Relaxed structures from a DFT study of these cases:
- a 2-atom Mg cluster on Ru(0001), with a quarter layer of O in hcp hollows (2×2)
- a single Mg adatom on Ru(0001), with a quarter layer of O in hcp hollows (2×2)
- a 3-atom Mg cluster on Ru(0001), with a quarter layer of O in hcp hollows (2×2)
- a 4-atom Mg cluster on Ru(0001), with a quarter layer of O in hcp hollows (2×2)
- a 5-atom Mg cluster on Ru(0001), with a quarter layer of O in hcp hollows (2×2)
- a 6-atom Mg cluster on Ru(0001), with a quarter layer of O in hcp hollows (2×2)

They can include metastable forms and reference structures, such as a clean host or a free molecule. Learned potentials proposed many of the starting structures, and made any amorphous part.

A slab (Mg5O4Ru64), relaxed in RPBE with the first 32 atoms held:
73
Lattice="10.788 0 0 -5.394 9.3427 0 0 0 26" pbc="T T F"
Ru -0.004 1.56 2
Ru 2.693 1.56 2
Ru 5.39 1.56 2
Ru 8.087 1.56 2
Ru -1.353 3.896 2
Ru 1.344 3.896 2
Ru 4.041 3.896 2
Ru 6.738 3.896 2
Ru -2.701 6.231 2
Ru -0.004 6.231 2
Ru 2.693 6.231 2
Ru 5.39 6.231 2
Ru -4.05 8.567 2
Ru -1.353 8.567 2
Ru 1.344 8.567 2
Ru 4.041 8.567 2
Ru 1.344 0.781 4.126
Ru 4.041 0.781 4.126
Ru 6.738 0.781 4.126
Ru 9.435 0.781 4.126
Ru -0.004 3.117 4.126
Ru 2.693 3.117 4.126
Ru 5.39 3.117 4.126
Ru 8.087 3.117 4.126
Ru -1.353 5.453 4.126
Ru 1.344 5.453 4.126
Ru 4.041 5.453 4.126
Ru 6.738 5.453 4.126
Ru -2.701 7.788 4.126
Ru -0.004 7.788 4.126
Ru 2.693 7.788 4.126
Ru 5.39 7.788 4.126
Ru 0 1.553 6.242
Ru 2.701 6.23 6.242
Ru 2.678 1.545 6.286
Ru 8.089 1.55 6.285
Ru 5.392 1.559 6.267
Ru -1.358 3.918 6.316
Ru 1.344 3.896 6.281
Ru 4.047 3.915 6.286
Ru 6.734 3.912 6.319
Ru -2.701 6.231 6.269
Ru -0.027 6.225 6.316
Ru 5.392 6.216 6.33
Ru -4.036 8.572 6.33
Ru -1.369 8.563 6.319
Ru 1.354 8.57 6.285
Ru 4.024 8.577 6.324
Ru 2.698 3.114 8.333
Ru 4.039 0.821 8.393
Ru 6.774 0.761 8.385
Ru 0.018 3.125 8.382
Ru 5.355 3.099 8.393
Ru 8.055 3.09 8.426
Ru 1.348 5.429 8.382
Ru 0.004 7.829 8.426
Ru 5.373 7.798 8.383
Ru 1.362 0.754 8.482
Ru 9.469 0.803 8.462
Ru 6.65 5.409 8.49
Ru 4.074 5.451 8.482
Ru 2.691 7.748 8.463
Ru -2.707 7.887 8.49
Ru -1.27 5.405 8.574
O -2.764 6.268 9.66
O 0.057 1.648 9.904
O 2.647 6.134 9.904
O 4.712 1.951 10.345
Mg 2.756 9.309 10.75
Mg 5.02 0.012 10.765
Mg 6.546 2.654 10.765
Mg -1.224 3.006 10.756
Mg 0.831 6.565 10.756

A slab (Mg5O4Ru64), relaxed in PBEsol with the first 32 atoms held:
73
Lattice="10.788 0 0 -5.394 9.3427 0 0 0 26" pbc="T T F"
Ru -0.004 1.56 2
Ru 2.693 1.56 2
Ru 5.39 1.56 2
Ru 8.087 1.56 2
Ru -1.353 3.896 2
Ru 1.344 3.896 2
Ru 4.041 3.896 2
Ru 6.738 3.896 2
Ru -2.701 6.231 2
Ru -0.004 6.231 2
Ru 2.693 6.231 2
Ru 5.39 6.231 2
Ru -4.05 8.567 2
Ru -1.353 8.567 2
Ru 1.344 8.567 2
Ru 4.041 8.567 2
Ru 1.344 0.781 4.126
Ru 4.041 0.781 4.126
Ru 6.738 0.781 4.126
Ru 9.435 0.781 4.126
Ru -0.004 3.117 4.126
Ru 2.693 3.117 4.126
Ru 5.39 3.117 4.126
Ru 8.087 3.117 4.126
Ru -1.353 5.453 4.126
Ru 1.344 5.453 4.126
Ru 4.041 5.453 4.126
Ru 6.738 5.453 4.126
Ru -2.701 7.788 4.126
Ru -0.004 7.788 4.126
Ru 2.693 7.788 4.126
Ru 5.39 7.788 4.126
Ru -0.002 1.55 6.192
Ru 2.68 1.543 6.234
Ru 8.087 1.539 6.25
Ru 5.388 1.561 6.196
Ru 1.344 3.896 6.214
Ru 4.049 3.915 6.234
Ru -2.698 6.229 6.226
Ru 2.703 6.234 6.192
Ru 1.363 8.577 6.25
Ru -1.352 3.917 6.253
Ru 6.728 3.912 6.254
Ru -0.023 6.22 6.253
Ru 5.394 6.219 6.266
Ru -4.037 8.569 6.266
Ru -1.372 8.567 6.254
Ru 4.023 8.577 6.262
Ru 2.694 3.116 8.23
Ru 4.021 0.808 8.287
Ru 6.705 0.8 8.326
Ru 0.029 3.133 8.28
Ru 5.357 3.121 8.287
Ru 8.075 3.101 8.309
Ru 1.346 5.416 8.28
Ru 0.003 7.806 8.309
Ru 5.375 7.797 8.285
Ru 1.358 0.761 8.357
Ru 9.469 0.793 8.353
Ru -1.259 5.398 8.426
Ru 6.64 5.398 8.375
Ru 4.065 5.451 8.357
Ru 2.7 7.753 8.353
Ru -2.704 7.9 8.375
O -2.745 6.256 9.457
O 0.078 1.619 9.726
O 2.683 6.131 9.726
O 5.204 1.667 9.939
Mg 6.672 2.816 10.607
Mg -1.205 2.889 10.587
Mg 0.939 6.604 10.587
Mg -0.45 9.163 10.607
Mg 2.762 9.304 10.581

A slab (Mg5O4Ru64, net moment 0.3 μB), relaxed in RPBE with the first 32 atoms held:
73
Lattice="10.788 0 0 -5.394 9.3427 0 0 0 26" pbc="T T F"
Ru -0.004 1.56 2
Ru 2.693 1.56 2
Ru 5.39 1.56 2
Ru 8.087 1.56 2
Ru -1.353 3.896 2
Ru 1.344 3.896 2
Ru 4.041 3.896 2
Ru 6.738 3.896 2
Ru -2.701 6.231 2
Ru -0.004 6.231 2
Ru 2.693 6.231 2
Ru 5.39 6.231 2
Ru -4.05 8.567 2
Ru -1.353 8.567 2
Ru 1.344 8.567 2
Ru 4.041 8.567 2
Ru 1.344 0.781 4.126
Ru 4.041 0.781 4.126
Ru 6.738 0.781 4.126
Ru 9.435 0.781 4.126
Ru -0.004 3.117 4.126
Ru 2.693 3.117 4.126
Ru 5.39 3.117 4.126
Ru 8.087 3.117 4.126
Ru -1.353 5.453 4.126
Ru 1.344 5.453 4.126
Ru 4.041 5.453 4.126
Ru 6.738 5.453 4.126
Ru -2.701 7.788 4.126
Ru -0.004 7.788 4.126
Ru 2.693 7.788 4.126
Ru 5.39 7.788 4.126
Ru 2.69 1.537 6.31
Ru 8.085 1.542 6.299
Ru -0.004 1.561 6.253
Ru 5.39 1.553 6.261
Ru -1.34 3.906 6.311
Ru 1.326 3.894 6.294
Ru 4.047 3.908 6.288
Ru 6.723 3.911 6.318
Ru -2.703 6.23 6.269
Ru -0.009 6.215 6.326
Ru 2.698 6.235 6.263
Ru 5.392 6.212 6.316
Ru -4.037 8.576 6.325
Ru -1.372 8.575 6.303
Ru 1.356 8.573 6.3
Ru 4.024 8.573 6.311
Ru 2.691 3.117 8.339
Ru 9.404 0.76 8.444
Ru 8.087 3.108 8.379
Ru 5.36 3.177 8.424
Ru 1.295 5.393 8.437
Ru 0.004 7.802 8.379
Ru 5.376 7.786 8.37
Ru 1.416 0.738 8.468
Ru 3.987 0.745 8.471
Ru 6.769 0.775 8.484
Ru -0.013 3.194 8.467
Ru -1.284 5.41 8.494
Ru 4.097 5.419 8.465
Ru 6.657 5.408 8.491
Ru 2.695 7.834 8.501
Ru -2.695 7.88 8.467
O 0.034 1.572 9.683
O -2.728 6.253 9.655
O 5.301 1.617 9.821
O 2.704 6.116 9.812
Mg 8.287 0.095 10.845
Mg 6.695 2.798 10.785
Mg 1.059 6.848 10.788
Mg 1.439 8.098 13.546
Mg 7.132 1.676 13.606

A slab (Mg5O4Ru64), relaxed in PBEsol with the first 32 atoms held:
73
Lattice="10.788 0 0 -5.394 9.3427 0 0 0 26" pbc="T T F"
Ru -0.004 1.56 2
Ru 2.693 1.56 2
Ru 5.39 1.56 2
Ru 8.087 1.56 2
Ru -1.353 3.896 2
Ru 1.344 3.896 2
Ru 4.041 3.896 2
Ru 6.738 3.896 2
Ru -2.701 6.231 2
Ru -0.004 6.231 2
Ru 2.693 6.231 2
Ru 5.39 6.231 2
Ru -4.05 8.567 2
Ru -1.353 8.567 2
Ru 1.344 8.567 2
Ru 4.041 8.567 2
Ru 1.344 0.781 4.126
Ru 4.041 0.781 4.126
Ru 6.738 0.781 4.126
Ru 9.435 0.781 4.126
Ru -0.004 3.117 4.126
Ru 2.693 3.117 4.126
Ru 5.39 3.117 4.126
Ru 8.087 3.117 4.126
Ru -1.353 5.453 4.126
Ru 1.344 5.453 4.126
Ru 4.041 5.453 4.126
Ru 6.738 5.453 4.126
Ru -2.701 7.788 4.126
Ru -0.004 7.788 4.126
Ru 2.693 7.788 4.126
Ru 5.39 7.788 4.126
Ru 8.084 1.538 6.242
Ru -0.001 1.562 6.208
Ru 5.39 1.552 6.213
Ru 1.326 3.893 6.236
Ru 4.047 3.91 6.233
Ru -2.703 6.23 6.225
Ru 2.699 6.235 6.215
Ru -1.375 8.578 6.245
Ru 1.359 8.575 6.241
Ru 2.69 1.535 6.253
Ru -1.337 3.91 6.251
Ru 6.719 3.913 6.257
Ru -0.009 6.213 6.262
Ru 5.393 6.209 6.258
Ru -4.035 8.577 6.265
Ru 4.022 8.575 6.252
Ru 2.693 3.118 8.246
Ru 9.398 0.756 8.339
Ru 8.091 3.109 8.272
Ru 5.357 3.189 8.32
Ru 1.288 5.384 8.325
Ru 0.001 7.802 8.273
Ru 5.375 7.788 8.271
Ru 1.425 0.735 8.354
Ru 3.982 0.743 8.36
Ru 6.777 0.77 8.366
Ru -0.012 3.201 8.352
Ru -1.278 5.408 8.377
Ru 4.104 5.415 8.356
Ru 6.653 5.405 8.378
Ru 2.693 7.844 8.377
Ru -2.693 7.886 8.356
O 0.036 1.575 9.502
O -2.722 6.249 9.479
O 5.322 1.604 9.632
O 2.702 6.142 9.619
Mg 6.706 2.772 10.597
Mg 1.064 6.848 10.597
Mg 8.26 0.072 10.664
Mg 1.431 8.077 13.314
Mg 7.046 1.625 13.37

A slab (Mg6O4Ru64), relaxed in r2SCAN+rVV10 with the first 32 atoms held:
74
Lattice="10.788 0 0 -5.394 9.3427 0 0 0 26" pbc="T T F"
Ru -0.004 1.56 2
Ru 2.693 1.56 2
Ru 5.39 1.56 2
Ru 8.087 1.56 2
Ru -1.353 3.896 2
Ru 1.344 3.896 2
Ru 4.041 3.896 2
Ru 6.738 3.896 2
Ru -2.701 6.231 2
Ru -0.004 6.231 2
Ru 2.693 6.231 2
Ru 5.39 6.231 2
Ru -4.05 8.567 2
Ru -1.353 8.567 2
Ru 1.344 8.567 2
Ru 4.041 8.567 2
Ru 1.344 0.781 4.126
Ru 4.041 0.781 4.126
Ru 6.738 0.781 4.126
Ru 9.435 0.781 4.126
Ru -0.004 3.117 4.126
Ru 2.693 3.117 4.126
Ru 5.39 3.117 4.126
Ru 8.087 3.117 4.126
Ru -1.353 5.453 4.126
Ru 1.344 5.453 4.126
Ru 4.041 5.453 4.126
Ru 6.738 5.453 4.126
Ru -2.701 7.788 4.126
Ru -0.004 7.788 4.126
Ru 2.693 7.788 4.126
Ru 5.39 7.788 4.126
Ru -0.007 1.559 6.228
Ru 5.378 1.559 6.191
Ru -2.704 6.229 6.194
Ru -0.007 6.223 6.215
Ru 2.697 6.23 6.199
Ru -1.359 8.589 6.24
Ru 1.35 8.566 6.216
Ru 2.683 1.544 6.263
Ru 8.109 1.548 6.264
Ru -1.33 3.885 6.266
Ru 1.326 3.886 6.279
Ru 4.066 3.905 6.263
Ru 6.718 3.909 6.264
Ru 5.388 6.208 6.269
Ru -4.048 8.579 6.27
Ru 4.041 8.589 6.271
Ru -0.005 7.786 8.23
Ru 6.73 0.751 8.282
Ru 2.724 3.118 8.307
Ru 5.395 3.058 8.349
Ru 8.077 3.135 8.324
Ru -1.349 5.485 8.282
Ru 1.33 5.489 8.284
Ru 3.998 5.459 8.349
Ru 6.788 5.478 8.35
Ru -2.664 7.782 8.291
Ru 2.657 7.781 8.29
Ru 5.392 7.763 8.339
Ru 1.446 0.727 8.402
Ru 9.34 0.725 8.447
Ru 4.021 0.792 8.375
Ru 0.001 3.226 8.45
O 0.024 1.545 9.497
O 5.433 1.464 9.773
O -2.548 6.293 10
O 2.485 6.321 9.96
Mg 7.181 1.888 10.609
Mg -2.137 4.468 10.625
Mg 2.233 4.456 10.598
Mg 5.387 4.562 10.615
Mg -3.923 7.549 10.617
Mg 3.918 7.482 10.635

A slab (Mg6O4Ru64, net moment 1.3 μB), relaxed in r2SCAN+rVV10 with the first 32 atoms held:
74
Lattice="10.788 0 0 -5.394 9.3427 0 0 0 26" pbc="T T F"
Ru -0.004 1.56 2
Ru 2.693 1.56 2
Ru 5.39 1.56 2
Ru 8.087 1.56 2
Ru -1.353 3.896 2
Ru 1.344 3.896 2
Ru 4.041 3.896 2
Ru 6.738 3.896 2
Ru -2.701 6.231 2
Ru -0.004 6.231 2
Ru 2.693 6.231 2
Ru 5.39 6.231 2
Ru -4.05 8.567 2
Ru -1.353 8.567 2
Ru 1.344 8.567 2
Ru 4.041 8.567 2
Ru 1.344 0.781 4.126
Ru 4.041 0.781 4.126
Ru 6.738 0.781 4.126
Ru 9.435 0.781 4.126
Ru -0.004 3.117 4.126
Ru 2.693 3.117 4.126
Ru 5.39 3.117 4.126
Ru 8.087 3.117 4.126
Ru -1.353 5.453 4.126
Ru 1.344 5.453 4.126
Ru 4.041 5.453 4.126
Ru 6.738 5.453 4.126
Ru -2.701 7.788 4.126
Ru -0.004 7.788 4.126
Ru 2.693 7.788 4.126
Ru 5.39 7.788 4.126
Ru 2.704 1.54 6.244
Ru -0.02 1.555 6.199
Ru 5.382 1.571 6.211
Ru 1.343 3.92 6.24
Ru -2.685 6.234 6.224
Ru -0.017 6.211 6.249
Ru 2.693 6.239 6.225
Ru 5.378 6.226 6.23
Ru -4.026 8.553 6.232
Ru 1.368 8.561 6.239
Ru 8.089 1.55 6.264
Ru -1.342 3.91 6.266
Ru 4.07 3.9 6.263
Ru 6.73 3.893 6.278
Ru -1.378 8.584 6.261
Ru 4.015 8.581 6.257
Ru 1.313 0.738 8.268
Ru 6.758 0.717 8.298
Ru 0.049 3.113 8.288
Ru 2.708 3.124 8.305
Ru 1.284 5.46 8.348
Ru 6.663 5.463 8.306
Ru -0.007 7.789 8.262
Ru 5.383 7.797 8.251
Ru 3.982 0.743 8.408
Ru 9.441 0.786 8.368
Ru 8.112 3.114 8.407
Ru 5.405 3.209 8.446
Ru -1.268 5.409 8.406
Ru 4.114 5.435 8.355
Ru -2.7 7.889 8.373
Ru 2.684 7.855 8.37
O -2.712 6.297 9.616
O 5.403 1.51 9.655
O 2.71 6.268 9.683
O 0.176 1.541 9.911
Mg 2.091 1.647 10.565
Mg 2.641 4.537 10.596
Mg 7.095 1.695 10.689
Mg -0.874 2.997 10.745
Mg 7.453 4.761 10.7
Mg 8.063 3.147 13.14

A slab (Mg6O4Ru64), relaxed in r2SCAN+rVV10 with the first 32 atoms held:
74
Lattice="10.788 0 0 -5.394 9.3427 0 0 0 26" pbc="T T F"
Ru -0.004 1.56 2
Ru 2.693 1.56 2
Ru 5.39 1.56 2
Ru 8.087 1.56 2
Ru -1.353 3.896 2
Ru 1.344 3.896 2
Ru 4.041 3.896 2
Ru 6.738 3.896 2
Ru -2.701 6.231 2
Ru -0.004 6.231 2
Ru 2.693 6.231 2
Ru 5.39 6.231 2
Ru -4.05 8.567 2
Ru -1.353 8.567 2
Ru 1.344 8.567 2
Ru 4.041 8.567 2
Ru 1.344 0.781 4.126
Ru 4.041 0.781 4.126
Ru 6.738 0.781 4.126
Ru 9.435 0.781 4.126
Ru -0.004 3.117 4.126
Ru 2.693 3.117 4.126
Ru 5.39 3.117 4.126
Ru 8.087 3.117 4.126
Ru -1.353 5.453 4.126
Ru 1.344 5.453 4.126
Ru 4.041 5.453 4.126
Ru 6.738 5.453 4.126
Ru -2.701 7.788 4.126
Ru -0.004 7.788 4.126
Ru 2.693 7.788 4.126
Ru 5.39 7.788 4.126
Ru -0.013 1.56 6.25
Ru 2.697 1.551 6.245
Ru 8.092 1.559 6.244
Ru 4.043 3.914 6.219
Ru 6.74 3.901 6.245
Ru -2.706 6.224 6.25
Ru 2.69 6.23 6.198
Ru 5.385 6.222 6.242
Ru -4.053 8.565 6.204
Ru -1.359 8.575 6.244
Ru 1.361 8.559 6.219
Ru 4.031 8.568 6.242
Ru 5.385 1.557 6.257
Ru -1.355 3.894 6.263
Ru 1.339 3.913 6.263
Ru 0.007 6.218 6.263
Ru 1.334 0.744 8.288
Ru 6.766 0.721 8.304
Ru 9.424 0.753 8.329
Ru -0.004 3.133 8.331
Ru 2.722 3.09 8.286
Ru 8.086 3.117 8.327
Ru 5.351 3.171 8.304
Ru -1.338 5.445 8.331
Ru 6.708 5.458 8.329
Ru -2.739 7.797 8.289
Ru -0.013 7.827 8.286
Ru 5.436 7.815 8.283
Ru 4.045 0.785 8.379
Ru 1.292 5.423 8.391
Ru 4.108 5.41 8.365
Ru 2.689 7.867 8.365
O 2.731 6.254 9.529
Mg 6.308 2.09 10.548
Mg 1.718 2.075 10.562
Mg -1.389 7.464 10.562
Mg 9.414 2.123 10.845
Mg 7.89 4.764 10.846
Mg 0.107 4.737 10.895
O 0.281 2.909 11.446
O 7.759 2.928 11.406
O -1.388 5.802 11.446

A slab (Mg6O4Ru64), relaxed in RPBE with the first 32 atoms held:
74
Lattice="10.788 0 0 -5.394 9.3427 0 0 0 26" pbc="T T F"
Ru -0.004 1.56 2
Ru 2.693 1.56 2
Ru 5.39 1.56 2
Ru 8.087 1.56 2
Ru -1.353 3.896 2
Ru 1.344 3.896 2
Ru 4.041 3.896 2
Ru 6.738 3.896 2
Ru -2.701 6.231 2
Ru -0.004 6.231 2
Ru 2.693 6.231 2
Ru 5.39 6.231 2
Ru -4.05 8.567 2
Ru -1.353 8.567 2
Ru 1.344 8.567 2
Ru 4.041 8.567 2
Ru 1.344 0.781 4.126
Ru 4.041 0.781 4.126
Ru 6.738 0.781 4.126
Ru 9.435 0.781 4.126
Ru -0.004 3.117 4.126
Ru 2.693 3.117 4.126
Ru 5.39 3.117 4.126
Ru 8.087 3.117 4.126
Ru -1.353 5.453 4.126
Ru 1.344 5.453 4.126
Ru 4.041 5.453 4.126
Ru 6.738 5.453 4.126
Ru -2.701 7.788 4.126
Ru -0.004 7.788 4.126
Ru 2.693 7.788 4.126
Ru 5.39 7.788 4.126
Ru 5.379 1.555 6.233
Ru -0.007 1.565 6.266
Ru 2.684 1.551 6.33
Ru 8.11 1.554 6.323
Ru -1.333 3.886 6.318
Ru 1.33 3.885 6.338
Ru 4.051 3.896 6.29
Ru 6.731 3.902 6.288
Ru -2.701 6.232 6.266
Ru -0.007 6.227 6.258
Ru 2.696 6.234 6.265
Ru 5.39 6.231 6.285
Ru -4.054 8.577 6.334
Ru -1.358 8.587 6.303
Ru 1.348 8.569 6.277
Ru 4.049 8.586 6.332
Ru -0.002 7.782 8.329
Ru 6.736 0.768 8.373
Ru 2.71 3.144 8.415
Ru 5.396 3.061 8.436
Ru 8.088 3.154 8.426
Ru 4.065 5.429 8.388
Ru 6.713 5.434 8.391
Ru -1.356 5.492 8.396
Ru 1.338 5.498 8.379
Ru -2.667 7.767 8.405
Ru 2.651 7.766 8.393
Ru 1.431 0.739 8.505
Ru 4.013 0.801 8.474
Ru 0.001 3.197 8.548
Ru 5.389 7.745 8.457
Ru 9.36 0.74 8.561
O 0.042 1.538 9.692
O 5.444 1.481 9.912
O 1.953 6.698 10.245
O -1.988 6.62 10.281
Mg 7.266 1.884 10.746
Mg 2.268 4.738 10.733
Mg 5.364 4.595 10.778
Mg -2.327 4.676 10.76
Mg -3.844 7.301 10.759
Mg 3.833 7.343 10.756

A slab (Mg6O4Ru64), relaxed in PBEsol with the first 32 atoms held:
74
Lattice="10.788 0 0 -5.394 9.3427 0 0 0 26" pbc="T T F"
Ru -0.004 1.56 2
Ru 2.693 1.56 2
Ru 5.39 1.56 2
Ru 8.087 1.56 2
Ru -1.353 3.896 2
Ru 1.344 3.896 2
Ru 4.041 3.896 2
Ru 6.738 3.896 2
Ru -2.701 6.231 2
Ru -0.004 6.231 2
Ru 2.693 6.231 2
Ru 5.39 6.231 2
Ru -4.05 8.567 2
Ru -1.353 8.567 2
Ru 1.344 8.567 2
Ru 4.041 8.567 2
Ru 1.344 0.781 4.126
Ru 4.041 0.781 4.126
Ru 6.738 0.781 4.126
Ru 9.435 0.781 4.126
Ru -0.004 3.117 4.126
Ru 2.693 3.117 4.126
Ru 5.39 3.117 4.126
Ru 8.087 3.117 4.126
Ru -1.353 5.453 4.126
Ru 1.344 5.453 4.126
Ru 4.041 5.453 4.126
Ru 6.738 5.453 4.126
Ru -2.701 7.788 4.126
Ru -0.004 7.788 4.126
Ru 2.693 7.788 4.126
Ru 5.39 7.788 4.126
Ru -0.007 1.558 6.222
Ru 5.38 1.56 6.186
Ru -2.703 6.228 6.191
Ru -0.006 6.224 6.212
Ru 2.697 6.229 6.196
Ru -1.356 8.586 6.234
Ru 1.349 8.565 6.213
Ru 2.683 1.544 6.255
Ru 8.108 1.548 6.257
Ru -1.331 3.886 6.258
Ru 1.327 3.887 6.27
Ru 4.066 3.904 6.255
Ru 6.721 3.908 6.255
Ru 5.389 6.21 6.259
Ru -4.047 8.579 6.261
Ru 4.04 8.588 6.264
Ru -0.004 7.784 8.222
Ru 6.726 0.75 8.269
Ru 2.722 3.116 8.29
Ru 5.395 3.06 8.34
Ru 8.078 3.133 8.308
Ru -1.343 5.484 8.271
Ru 1.33 5.485 8.276
Ru 4.002 5.458 8.334
Ru 6.788 5.479 8.337
Ru -2.663 7.785 8.277
Ru 2.655 7.782 8.28
Ru 5.392 7.763 8.32
Ru 1.44 0.73 8.386
Ru 9.348 0.729 8.429
Ru 4.027 0.793 8.352
Ru 0 3.216 8.43
O 0.025 1.545 9.484
O 5.42 1.467 9.742
O -2.543 6.295 9.938
O 2.493 6.316 9.91
Mg 7.195 1.888 10.584
Mg 2.248 4.434 10.574
Mg -2.137 4.459 10.603
Mg 5.394 4.578 10.597
Mg -3.934 7.544 10.595
Mg 3.925 7.495 10.612

A slab (Mg6O4Ru64, net moment 0.9 μB), relaxed in RPBE with the first 32 atoms held:
74
Lattice="10.788 0 0 -5.394 9.3427 0 0 0 26" pbc="T T F"
Ru -0.004 1.56 2
Ru 2.693 1.56 2
Ru 5.39 1.56 2
Ru 8.087 1.56 2
Ru -1.353 3.896 2
Ru 1.344 3.896 2
Ru 4.041 3.896 2
Ru 6.738 3.896 2
Ru -2.701 6.231 2
Ru -0.004 6.231 2
Ru 2.693 6.231 2
Ru 5.39 6.231 2
Ru -4.05 8.567 2
Ru -1.353 8.567 2
Ru 1.344 8.567 2
Ru 4.041 8.567 2
Ru 1.344 0.781 4.126
Ru 4.041 0.781 4.126
Ru 6.738 0.781 4.126
Ru 9.435 0.781 4.126
Ru -0.004 3.117 4.126
Ru 2.693 3.117 4.126
Ru 5.39 3.117 4.126
Ru 8.087 3.117 4.126
Ru -1.353 5.453 4.126
Ru 1.344 5.453 4.126
Ru 4.041 5.453 4.126
Ru 6.738 5.453 4.126
Ru -2.701 7.788 4.126
Ru -0.004 7.788 4.126
Ru 2.693 7.788 4.126
Ru 5.39 7.788 4.126
Ru 5.382 1.573 6.248
Ru 2.705 1.543 6.297
Ru -0.017 1.553 6.251
Ru 8.088 1.555 6.319
Ru -1.346 3.905 6.322
Ru 1.346 3.915 6.289
Ru 4.067 3.893 6.32
Ru 6.731 3.888 6.335
Ru -2.687 6.233 6.263
Ru -0.014 6.217 6.307
Ru 2.693 6.238 6.267
Ru 5.379 6.228 6.287
Ru -4.031 8.555 6.286
Ru -1.371 8.581 6.314
Ru 1.361 8.56 6.292
Ru 4.022 8.578 6.307
Ru 5.383 7.797 8.344
Ru 6.715 0.744 8.373
Ru 1.304 0.751 8.361
Ru 0.041 3.108 8.365
Ru 2.703 3.118 8.402
Ru 1.317 5.471 8.441
Ru 4.075 5.457 8.441
Ru 6.7 5.481 8.383
Ru -0.005 7.787 8.358
Ru 4.007 0.757 8.513
Ru 9.444 0.783 8.452
Ru 8.121 3.103 8.51
Ru -1.318 5.438 8.502
Ru -2.699 7.839 8.468
Ru 2.686 7.814 8.457
Ru 5.403 3.173 8.58
O -2.732 6.299 9.838
O 5.404 1.476 9.867
O 2.704 6.276 9.884
O 0.221 1.474 10.122
Mg 2.172 1.608 10.717
Mg 7.205 1.589 10.83
Mg 2.673 4.493 10.769
Mg 7.341 4.685 10.838
Mg -0.788 3.045 10.905
Mg 8.093 3.106 13.355

A slab (Mg6O4Ru64, net moment 0.7 μB), relaxed in PBEsol with the first 32 atoms held:
74
Lattice="10.788 0 0 -5.394 9.3427 0 0 0 26" pbc="T T F"
Ru -0.004 1.56 2
Ru 2.693 1.56 2
Ru 5.39 1.56 2
Ru 8.087 1.56 2
Ru -1.353 3.896 2
Ru 1.344 3.896 2
Ru 4.041 3.896 2
Ru 6.738 3.896 2
Ru -2.701 6.231 2
Ru -0.004 6.231 2
Ru 2.693 6.231 2
Ru 5.39 6.231 2
Ru -4.05 8.567 2
Ru -1.353 8.567 2
Ru 1.344 8.567 2
Ru 4.041 8.567 2
Ru 1.344 0.781 4.126
Ru 4.041 0.781 4.126
Ru 6.738 0.781 4.126
Ru 9.435 0.781 4.126
Ru -0.004 3.117 4.126
Ru 2.693 3.117 4.126
Ru 5.39 3.117 4.126
Ru 8.087 3.117 4.126
Ru -1.353 5.453 4.126
Ru 1.344 5.453 4.126
Ru 4.041 5.453 4.126
Ru 6.738 5.453 4.126
Ru -2.701 7.788 4.126
Ru -0.004 7.788 4.126
Ru 2.693 7.788 4.126
Ru 5.39 7.788 4.126
Ru 2.703 1.539 6.238
Ru -0.019 1.554 6.196
Ru 5.382 1.573 6.21
Ru 1.345 3.918 6.231
Ru -2.686 6.233 6.218
Ru -0.016 6.212 6.247
Ru 2.693 6.238 6.216
Ru 5.377 6.227 6.226
Ru -4.029 8.554 6.228
Ru 1.365 8.559 6.232
Ru 8.089 1.553 6.259
Ru -1.345 3.907 6.261
Ru 4.07 3.897 6.258
Ru 6.732 3.891 6.272
Ru -1.375 8.581 6.255
Ru 4.019 8.58 6.252
Ru 5.385 7.797 8.244
Ru 1.317 0.736 8.261
Ru 6.749 0.717 8.281
Ru 0.049 3.112 8.27
Ru 2.706 3.119 8.294
Ru 4.102 5.443 8.338
Ru 1.294 5.463 8.332
Ru 6.669 5.473 8.29
Ru -0.005 7.788 8.256
Ru 2.684 7.842 8.35
Ru 3.989 0.747 8.386
Ru 9.444 0.785 8.356
Ru 8.114 3.108 8.386
Ru 5.402 3.198 8.438
Ru -1.281 5.419 8.392
Ru -2.699 7.869 8.353
O 5.394 1.504 9.641
O -2.71 6.299 9.611
O 2.706 6.276 9.665
O 0.145 1.527 9.861
Mg 2.087 1.653 10.552
Mg 2.659 4.513 10.57
Mg 7.132 1.69 10.659
Mg -0.861 3.044 10.718
Mg 7.411 4.726 10.669
Mg 8.089 3.144 13.123
